crystal & case & functional & remark & electron affinity [eV] \\
\hline
ReSeTe & S$_\text{Se}$ (site 1 of 2) in a sheet, 1 out of 12 & SCAN+rVV10 & doubtful & 3.8 \\